Relaxed structures from a DFT study of randomly placed In atoms on Ta sites in Ta (Im-3m); 12.0 per 100 lattice sites

They can include metastable forms, forms that only their symmetry keeps from distorting, and reference structures, such as a clean host or a free molecule. Many lattices were held, and may come from another functional. Learned potentials proposed many of the starting structures, and made any amorphous part.

A periodic cell (24 In and 176 Ta atoms), relaxed in PBEsol with the lattice free:
200
Lattice="-3.2872 -6.5774 -13.2526 3.2814 -13.1539 6.6272 -14.8045 -1.6511 4.9759" pbc="T T T"
Ta -4.948 -8.219 -11.592
Ta -3.348 -9.887 -9.994
Ta -6.56 -6.55 -9.963
Ta -6.567 -9.83 -9.937
Ta -3.448 -6.59 -9.934
Ta -11.593 -8.204 -8.357
Ta -8.19 -8.158 -8.352
In -1.643 -14.856 -8.312
Ta -8.094 -11.516 -8.294
Ta -4.957 -11.518 -8.289
Ta -1.711 -11.511 -8.34
Ta -14.752 -8.303 -8.26
In -1.728 -8.218 -8.288
Ta -4.947 -4.892 -8.27
Ta -4.966 -8.212 -8.239
Ta -9.874 -13.148 -6.669
Ta -6.58 -6.589 -6.656
Ta -6.639 -16.495 -6.556
Ta -3.285 -16.522 -6.555
In -13.118 -13.093 -6.567
Ta -6.616 -13.106 -6.571
Ta -3.312 -13.085 -6.564
Ta -13.13 -9.902 -6.606
In -9.854 -9.854 -6.643
Ta -6.576 -9.866 -6.617
Ta -3.334 -9.938 -6.602
Ta -16.462 -9.831 -6.574
Ta -13.167 -6.596 -6.613
Ta -9.852 -6.62 -6.625
Ta -3.359 -6.536 -6.589
Ta -0.037 -19.689 -6.537
Ta -1.667 -18.067 -4.962
Ta -14.788 -14.808 -4.983
Ta -4.948 -14.807 -4.956
Ta -1.725 -14.848 -4.992
Ta -8.184 -14.7 -4.961
Ta -1.715 -11.478 -4.981
Ta -1.626 -8.371 -5.029
Ta -5.002 -8.283 -5.03
Ta -8.175 -5.017 -5.031
Ta -5.018 -4.865 -5.006
Ta -1.683 -4.813 -4.982
Ta -8.178 -18.114 -4.948
Ta -5.027 -18.097 -4.946
Ta -11.484 -14.772 -4.882
Ta -8.2 -11.559 -4.901
Ta -14.816 -11.48 -4.925
Ta -11.441 -11.523 -4.861
Ta -4.958 -11.518 -4.932
Ta -14.63 -8.306 -4.937
Ta -11.563 -8.19 -4.898
Ta -8.175 -8.144 -4.908
In -3.292 -6.61 -3.398
Ta -16.539 -6.494 -3.362
Ta -9.911 -19.724 -3.318
Ta -6.6 -19.735 -3.298
Ta -13.103 -16.515 -3.348
Ta -3.337 -16.456 -3.324
Ta -6.592 -16.428 -3.311
Ta -0.079 -16.36 -3.266
Ta -9.844 -13.182 -3.275
Ta -6.558 -13.153 -3.27
Ta -3.304 -13.181 -3.336
In -0.021 -13.181 -3.32
Ta -13.14 -13.142 -3.341
Ta -13.096 -9.927 -3.297
Ta -6.59 -9.881 -3.309
Ta -0.058 -9.924 -3.324
Ta -9.826 -9.846 -3.29
Ta -3.305 -9.85 -3.316
Ta -9.861 -6.568 -3.329
Ta -6.568 -6.594 -3.303
Ta -13.097 -6.538 -3.334
Ta -6.595 -3.312 -3.313
Ta -3.339 -3.311 -3.319
In -9.811 -16.439 -3.194
Ta -4.97 -18.11 -1.66
In -14.76 -14.804 -1.661
Ta -14.826 -11.674 -1.705
Ta -11.459 -11.556 -1.75
Ta -5.006 -8.275 -1.654
Ta -1.593 -8.319 -1.677
Ta -11.42 -8.173 -1.7
In -14.851 -8.14 -1.683
Ta -14.801 -4.944 -1.67
Ta -5 -4.91 -1.664
Ta -1.566 -4.939 -1.656
In -1.63 -1.632 -1.664
Ta -14.801 -18.15 -1.594
Ta -8.192 -18.186 -1.571
Ta -11.531 -18.11 -1.605
Ta -11.581 -14.774 -1.578
Ta -4.939 -14.793 -1.625
Ta -1.757 -14.84 -1.625
Ta -8.218 -11.525 -1.648
Ta -4.913 -11.493 -1.647
Ta -1.722 -11.439 -1.624
Ta -8.194 -8.211 -1.641
Ta -11.55 -5.007 -1.61
Ta -8.152 -4.978 -1.578
Ta -8.143 -14.731 -1.537
In -13.178 -9.927 -0.081
Ta -13.09 -16.539 -0.016
Ta -6.603 -16.458 -0.014
Ta -3.344 -16.451 -0.02
Ta -9.879 -16.43 0.031
Ta -0.018 -16.431 -0.014
Ta -9.877 -13.151 0.011
Ta -3.278 -13.155 0.001
Ta -13.073 -13.098 0.041
Ta -6.579 -13.123 0.021
Ta -9.861 -9.88 0.003
Ta -6.596 -9.88 -0.018
Ta -3.283 -9.864 -0.002
Ta -13.122 -6.572 0.043
Ta -9.873 -6.582 -0.016
Ta -6.555 -6.594 0.03
In -3.3 -6.598 0.048
Ta -9.873 -3.306 -0.027
Ta -6.554 -3.28 0.001
Ta -3.296 -3.319 0.022
In -0.012 -13.155 0.059
Ta -0.013 -9.906 0.069
Ta -0.005 -6.529 0.095
Ta 0.075 -3.29 0.053
In -13.131 -19.779 0.172
Ta -8.262 -18.144 1.57
Ta -8.24 -14.771 1.601
Ta -4.917 -14.796 1.551
Ta -5.001 -11.486 1.641
Ta -11.527 -8.262 1.564
Ta -8.238 -8.263 1.583
Ta -14.872 -8.135 1.633
Ta -14.756 -5.005 1.639
Ta -8.217 -4.852 1.591
Ta -11.6 -4.835 1.567
Ta -11.447 -18.055 1.72
Ta -1.67 -14.94 1.677
Ta 1.658 -14.881 1.691
Ta -11.513 -14.794 1.67
Ta -11.444 -11.534 1.674
Ta -8.231 -11.495 1.686
Ta -1.672 -11.416 1.675
Ta -4.932 -8.384 1.654
Ta -1.591 -8.289 1.713
Ta -1.655 -4.883 1.678
Ta -4.932 -4.781 1.66
Ta -8.187 -1.716 1.713
Ta -4.957 -1.644 1.664
Ta 1.647 -11.508 1.757
In -10.016 -6.524 3.197
Ta -3.337 -6.527 3.219
Ta -13.108 -16.51 3.333
Ta -9.892 -16.459 3.309
In -6.569 -16.474 3.302
Ta -13.094 -13.159 3.283
Ta -9.879 -13.207 3.276
Ta -6.571 -13.209 3.341
In -3.285 -13.18 3.318
Ta -0.057 -13.092 3.317
Ta -0.019 -9.985 3.264
Ta -3.357 -9.911 3.287
In -13.198 -9.844 3.335
Ta -9.861 -9.8 3.269
Ta -6.593 -9.848 3.343
Ta -13.174 -6.61 3.31
In -6.51 -6.571 3.272
Ta -0.001 -6.479 3.279
Ta -13.204 -3.261 3.331
Ta -9.876 -3.312 3.316
Ta -6.578 -3.29 3.338
Ta -8.323 -14.818 4.942
Ta -8.241 -11.501 4.886
Ta -8.332 -8.167 4.858
Ta -4.799 -8.188 4.92
Ta -8.274 -4.919 4.898
Ta -4.869 -14.881 5.029
Ta -1.618 -14.878 5.01
Ta -11.518 -14.781 4.996
Ta -4.937 -11.501 4.972
Ta -1.627 -11.48 5.031
Ta 1.668 -11.514 4.957
Ta -11.525 -8.2 5.048
In -1.699 -8.222 4.972
Ta -11.619 -4.831 5.001
In -11.445 -11.519 5.056
In -6.577 -9.723 6.53
Ta -9.924 -16.439 6.59
In -6.597 -13.233 6.626
Ta -3.295 -13.15 6.62
Ta -9.791 -9.747 6.649
Ta -13.142 -6.57 6.64
Ta -9.766 -13.214 6.677
Ta -0.016 -13.079 6.678
Ta -13.22 -9.831 6.666
Ta -11.521 -14.797 8.185
Ta -11.406 -11.474 8.18
Ta -8.212 -11.426 8.222
Ta -8.215 -14.955 8.298
In -9.845 -13.184 9.883

A periodic cell (24 In and 176 Ta atoms), relaxed in PBEsol with the lattice free:
200
Lattice="-0.0106 -6.5767 -13.2042 -13.204 -6.5744 3.2893 -6.6189 13.1657 -6.6134" pbc="T T T"
In -8.239 4.88 -18.18
Ta -13.279 0.065 -16.489
Ta -9.872 0.062 -16.463
Ta -9.963 3.234 -16.494
Ta -13.233 3.308 -16.491
Ta -6.545 3.257 -16.468
Ta -6.589 6.619 -16.479
Ta -8.233 4.923 -14.975
Ta -18.205 -1.591 -14.923
Ta -14.836 -1.583 -14.905
Ta -11.631 1.596 -14.902
Ta -8.181 1.625 -14.902
Ta -11.61 4.976 -14.944
Ta -11.581 -1.627 -14.832
Ta -8.306 -1.607 -14.76
Ta -4.927 -1.629 -14.803
Ta -18.228 1.553 -14.811
Ta -14.832 1.603 -14.776
Ta -5.002 1.572 -14.803
Ta -13.332 -6.536 -13.156
In -16.51 -3.304 -13.232
Ta -13.234 -3.29 -13.188
Ta -9.925 -3.3 -13.204
Ta -6.615 -3.327 -13.189
Ta -3.306 -3.287 -13.172
Ta -16.526 -0.008 -13.208
Ta -13.233 0.007 -13.213
Ta -9.943 0.017 -13.227
Ta -6.608 -0.015 -13.202
Ta -3.344 -0.037 -13.224
Ta -16.528 3.32 -13.233
Ta -13.224 3.329 -13.192
In -9.905 3.309 -13.231
Ta -6.566 3.298 -13.217
Ta -9.805 6.47 -13.17
In -6.622 6.601 -13.2
Ta -14.871 -8.243 -11.578
Ta -11.614 -8.187 -11.575
Ta -11.604 -5.032 -11.624
Ta -8.324 -5.01 -11.573
Ta -1.65 -4.95 -11.559
Ta -4.844 -4.946 -11.591
Ta -18.169 -1.632 -11.574
Ta -11.635 -1.559 -11.623
Ta -8.27 -1.587 -11.644
Ta -4.917 -1.622 -11.607
Ta -11.583 1.618 -11.563
Ta -18.137 1.701 -11.636
Ta -14.892 1.653 -11.598
Ta -4.988 1.667 -11.565
Ta -14.889 4.953 -11.572
Ta -4.933 -8.305 -11.529
Ta -8.272 -8.177 -11.53
Ta -14.838 -4.958 -11.492
Ta -14.835 -1.581 -11.512
Ta -8.224 1.575 -11.542
Ta -4.905 4.899 -11.509
Ta -11.61 4.978 -11.527
Ta -8.276 8.271 -11.53
Ta -8.225 4.906 -11.44
Ta -6.63 -6.59 -9.969
Ta -3.275 -3.273 -10.008
Ta -13.19 -3.248 -10.005
Ta -16.558 0.083 -9.964
Ta -16.598 3.245 -9.977
Ta -13.253 3.222 -10.003
Ta -9.858 3.252 -9.97
Ta -9.82 6.614 -9.993
Ta -13.218 6.665 -10.015
Ta -13.233 -9.884 -9.898
Ta -13.175 -6.659 -9.935
Ta -9.927 -6.59 -9.918
Ta -3.288 -6.596 -9.938
Ta -16.588 -3.262 -9.948
In -10.014 -3.263 -9.944
In -6.621 -3.319 -9.949
Ta -9.921 0.008 -9.911
Ta -6.648 0.007 -9.938
Ta -3.389 0.003 -9.917
Ta -13.177 0.109 -9.923
Ta -19.771 3.249 -9.856
Ta -6.573 3.275 -9.937
Ta -6.583 6.594 -9.888
Ta -6.581 9.916 -9.926
In -9.916 -9.898 -9.827
Ta -3.327 3.296 -9.845
In -11.548 4.941 -8.354
Ta -14.866 -8.2 -8.253
In -14.845 -4.958 -8.286
Ta -11.624 -4.968 -8.265
Ta -1.718 -4.897 -8.298
In -14.864 -1.551 -8.261
Ta -14.904 1.678 -8.283
Ta -11.571 1.722 -8.292
Ta -8.303 1.674 -8.343
Ta -4.905 1.707 -8.291
Ta -8.21 4.874 -8.312
Ta -18.168 4.961 -8.282
In -14.96 4.979 -8.316
Ta -8.211 8.288 -8.345
Ta -11.617 -8.186 -8.203
Ta -8.198 -8.149 -8.243
Ta -8.28 -4.962 -8.202
In -4.881 -5.033 -8.202
In -1.597 -1.659 -8.233
Ta -11.619 -1.576 -8.216
Ta -8.306 -1.606 -8.248
In -4.978 -1.596 -8.191
Ta -18.106 1.704 -8.205
Ta -4.97 4.942 -8.236
Ta -11.564 8.193 -8.246
Ta -4.988 8.221 -8.236
Ta -13.177 -9.924 -6.662
Ta -9.98 -3.289 -6.694
Ta -10.027 0.1 -6.652
Ta -9.951 9.824 -6.684
Ta -6.556 9.824 -6.661
Ta -13.142 -6.607 -6.626
Ta -9.955 -6.595 -6.629
Ta -6.641 -6.619 -6.553
Ta -13.167 -3.256 -6.566
Ta -6.659 -3.324 -6.601
Ta -16.577 0.085 -6.557
In -6.63 0.141 -6.573
Ta -3.238 0.111 -6.56
Ta -13.21 0.172 -6.564
Ta -13.268 3.239 -6.636
Ta -9.854 3.245 -6.6
Ta -16.548 3.292 -6.562
Ta -6.633 3.294 -6.586
Ta -3.315 3.294 -6.628
Ta -16.576 6.646 -6.561
Ta -13.24 6.645 -6.617
In -9.829 6.641 -6.585
Ta -6.633 6.574 -6.599
Ta -3.302 -3.274 -6.497
Ta -11.649 -4.968 -5.061
Ta -8.281 -4.967 -5.093
Ta -11.556 -8.236 -4.963
Ta -4.883 -4.999 -5.046
Ta -14.873 -4.933 -5.001
Ta -14.877 -1.607 -4.973
Ta -11.634 -1.573 -5.03
In -8.333 -1.59 -4.99
Ta -4.845 -1.586 -4.979
Ta -1.652 -1.643 -4.957
Ta -18.173 4.976 -4.956
Ta -14.894 4.984 -4.953
Ta -4.941 4.984 -4.992
Ta -14.771 8.171 -4.964
Ta -5.019 8.157 -5.015
Ta -14.912 1.704 -4.947
Ta -11.569 1.715 -4.941
Ta -8.377 1.723 -4.935
Ta -4.843 1.652 -4.902
In -11.606 4.896 -4.868
Ta -8.255 4.909 -4.946
Ta -11.626 8.296 -4.916
Ta -8.171 8.263 -4.867
Ta -10.002 -6.523 -3.386
In -10.013 -3.362 -3.384
Ta -13.283 -3.313 -3.399
In -6.51 -3.31 -3.358
Ta -13.269 0.063 -3.406
Ta -13.157 -6.508 -3.282
Ta -3.295 -3.308 -3.328
Ta -16.5 0.008 -3.329
Ta -6.574 0.043 -3.265
Ta -3.278 -0.009 -3.303
Ta -9.941 0.125 -3.322
Ta -16.533 3.307 -3.315
In -6.599 3.273 -3.253
Ta -3.262 3.318 -3.301
Ta -16.521 6.58 -3.319
Ta -6.602 6.56 -3.303
Ta -3.301 6.556 -3.294
Ta -13.34 3.251 -3.205
Ta -9.895 3.272 -3.23
Ta -8.282 -1.587 -1.767
Ta -8.229 -4.989 -1.711
Ta -4.859 -1.666 -1.668
Ta -14.895 -1.636 -1.659
In -11.658 -1.586 -1.685
Ta -14.84 1.576 -1.693
Ta -11.65 -4.994 -1.644
Ta -14.847 -4.906 -1.646
Ta -1.67 -1.669 -1.64
Ta -8.345 1.599 -1.6
Ta -1.652 1.623 -1.633
Ta -11.594 1.677 -1.614
Ta -4.83 1.674 -1.644
Ta -6.62 -3.288 -0.052
Ta -13.227 -6.598 -0.006
Ta -13.255 -3.338 0.022
In -9.862 -3.315 -0.004
Ta -9.893 -0.027 0.002
In -6.547 -0.023 -0.031
Ta -3.284 0.006 -0.022
Ta -11.643 -4.953 1.636
Ta -13.173 -6.546 3.251

A periodic cell (24 In and 176 Ta atoms), relaxed in PBEsol with the lattice free:
200
Lattice="-0.0061 -6.5931 13.2037 -0.0084 -13.1984 -6.6078 16.4624 0.0116 -0.0019" pbc="T T T"
Ta 13.166 -13.183 -6.606
In 3.303 -13.214 -6.535
Ta 16.37 -13.143 -6.525
Ta 11.493 -11.618 -4.868
Ta 4.942 -11.479 -4.876
In 8.227 -11.525 -4.935
Ta 14.832 -11.52 -4.939
Ta 1.651 -11.433 -4.938
Ta 9.862 -13.255 -3.258
In 0.04 -13.204 -3.301
Ta 3.286 -13.197 -3.325
Ta 13.145 -13.189 -3.317
Ta 3.306 -9.864 -3.291
Ta 13.163 -9.901 -3.275
Ta 16.436 -9.855 -3.258
Ta 9.916 -9.833 -3.267
Ta 6.582 -6.6 -3.277
Ta 9.844 -6.586 -3.268
Ta 13.162 -6.57 -3.282
Ta 6.554 -13.259 -3.25
Ta 6.573 -9.854 -3.207
Ta 3.329 -6.64 -3.212
Ta 16.43 -6.595 -3.199
Ta 4.895 -14.857 -1.654
Ta 8.205 -14.84 -1.683
Ta 11.477 -14.844 -1.702
Ta 11.521 -11.554 -1.693
Ta 4.901 -11.521 -1.68
Ta 8.221 -11.541 -1.659
Ta 1.65 -8.244 -1.652
Ta 11.511 -8.211 -1.665
Ta 11.485 -4.907 -1.657
Ta 1.683 -14.895 -1.611
Ta 14.806 -14.833 -1.643
Ta 1.735 -11.506 -1.639
Ta 14.759 -11.486 -1.619
Ta 4.944 -8.223 -1.597
Ta 8.236 -8.225 -1.632
Ta 14.794 -8.25 -1.634
Ta 1.62 -4.958 -1.626
Ta 4.995 -5 -1.573
Ta 8.236 -4.932 -1.648
Ta 14.788 -4.939 -1.624
Ta 6.518 -13.129 -0.085
Ta 9.911 -13.139 -0.125
Ta 0.094 -9.946 -0.085
Ta 13.094 -6.541 -0.069
Ta 0.01 -13.182 -0.032
Ta 3.299 -13.175 -0.031
Ta 13.118 -13.183 -0.039
Ta 6.573 -9.907 -0.004
Ta 9.846 -9.893 -0.038
Ta 13.09 -9.898 -0.038
Ta 3.27 -6.593 0.019
Ta 6.616 -6.613 0.034
Ta 9.878 -6.584 0.012
Ta 0.029 -6.519 -0.036
Ta 3.352 -3.334 0.022
Ta 6.584 -3.306 0.05
Ta 9.859 -3.261 -0.012
Ta 13.159 -3.322 0.006
Ta 16.423 -3.328 0.02
Ta 6.569 0.003 0.006
Ta 9.938 -0.034 0
Ta 3.296 -9.866 0.053
In 8.244 -14.791 1.535
Ta 14.815 -14.748 1.458
Ta 14.883 -11.58 1.54
Ta 1.675 -14.812 1.577
Ta 4.931 -14.792 1.575
Ta 11.386 -14.837 1.623
Ta 1.651 -11.55 1.623
Ta 4.932 -11.557 1.631
Ta 8.209 -11.558 1.649
Ta 11.469 -11.472 1.556
Ta 11.488 -8.301 1.59
In 14.847 -8.254 1.563
Ta 4.949 -8.24 1.646
Ta 8.23 -4.955 1.633
Ta 1.646 -4.916 1.648
Ta 4.97 -4.94 1.649
Ta 11.451 -4.913 1.599
Ta 14.82 -4.863 1.597
Ta 8.227 -1.656 1.632
Ta 11.523 -1.643 1.641
Ta 1.628 -8.235 1.657
Ta 8.22 -8.231 1.651
Ta 1.661 -1.782 1.652
Ta 4.976 -1.704 1.715
Ta 14.764 -1.693 1.667
In 16.398 -16.447 3.154
Ta 3.364 -13.27 3.232
Ta 0.008 -13.225 3.168
In 13.123 -13.146 3.234
Ta 9.835 -9.965 3.22
Ta 3.339 -9.905 3.224
Ta 9.809 -6.596 3.213
Ta 0.018 -6.493 3.23
Ta 3.335 -6.54 3.228
In 6.584 -16.535 3.262
Ta 9.916 -16.472 3.338
Ta 13.151 -16.464 3.259
Ta 3.313 -16.418 3.255
Ta 6.526 -13.12 3.307
Ta 9.894 -13.071 3.293
Ta 13.238 -10.01 3.265
Ta 6.562 -9.88 3.273
Ta 16.414 -9.939 3.258
Ta 6.546 -6.616 3.307
In 13.173 -6.552 3.267
Ta 3.293 -3.301 3.299
Ta 6.602 -3.305 3.312
Ta 9.858 -3.303 3.292
Ta 13.145 -3.308 3.306
Ta 16.449 -3.31 3.291
Ta 11.465 -14.89 4.842
Ta 14.822 -18.221 4.946
In 1.608 -18.061 4.934
Ta 11.522 -18.122 4.932
Ta 1.626 -14.835 4.946
Ta 4.918 -14.844 4.895
In 1.647 -11.614 4.886
Ta 4.953 -11.508 4.931
Ta 8.173 -11.502 4.917
Ta 4.899 -8.257 4.95
Ta 8.211 -8.278 4.931
In 11.475 -8.314 4.934
Ta 14.886 -8.285 4.91
In 1.641 -8.204 4.918
Ta 4.905 -4.971 4.929
Ta 8.218 -4.973 4.936
Ta 11.402 -4.977 4.881
Ta 14.916 -4.967 4.946
Ta 4.933 -18.148 4.973
In 8.229 -14.832 5.029
In 14.816 -14.798 4.979
Ta 14.869 -11.536 4.976
Ta 11.504 -11.448 4.959
Ta 1.638 -4.919 4.954
Ta 8.25 -18.088 5.076
Ta 9.793 -6.588 6.531
Ta 9.813 -3.367 6.492
Ta 6.52 -3.343 6.527
In 13.136 -3.327 6.549
Ta 10 -16.499 6.633
Ta 3.34 -16.429 6.615
Ta 3.393 -9.89 6.615
Ta 6.529 -9.902 6.574
Ta 13.262 -9.925 6.579
Ta 16.418 -9.882 6.631
Ta 13.239 -6.665 6.552
Ta 3.318 -6.595 6.646
Ta 6.6 -6.589 6.568
Ta 16.415 -6.55 6.642
Ta 0.019 -3.311 6.585
Ta 3.323 -3.323 6.605
Ta 6.448 -16.454 6.657
In 13.127 -16.476 6.65
In 3.333 -13.229 6.672
Ta 6.539 -13.169 6.65
Ta 16.44 -13.239 6.651
In 9.901 -13.125 6.669
Ta 13.105 -13.1 6.666
Ta 9.776 -9.906 6.673
Ta 0.019 -16.46 6.758
Ta 8.177 -8.289 8.189
Ta 11.545 -8.302 8.195
Ta 5.009 -8.197 8.226
Ta 14.793 -8.218 8.225
Ta 1.715 -5.011 8.2
Ta 4.908 -4.981 8.208
In 11.495 -5.009 8.232
Ta 14.778 -5.019 8.232
Ta 8.224 -4.949 8.151
Ta 1.587 -14.865 8.32
Ta 8.182 -14.86 8.309
Ta 14.811 -14.773 8.332
Ta 5.051 -11.551 8.289
Ta 14.792 -11.562 8.261
Ta 8.128 -11.477 8.325
Ta 11.538 -11.45 8.332
Ta 1.617 -8.225 8.252
Ta 4.998 -14.858 8.359
Ta 11.515 -14.794 8.364
In 1.604 -11.504 8.369
Ta 3.312 -6.579 9.831
Ta 16.43 -6.609 9.819
Ta 6.591 -9.878 9.931
Ta 9.893 -9.876 9.899
Ta 16.245 -9.874 9.912
Ta 13.19 -9.841 9.92
Ta 13.219 -6.623 9.925
Ta 6.61 -6.545 9.913
In 3.415 -9.869 9.95
In 9.799 -6.656 9.951
In 1.567 -8.291 11.552
Ta 8.13 -8.286 11.63
Ta 11.578 -8.263 11.605
Ta 5.094 -8.17 11.55
Ta 14.791 -8.189 11.602
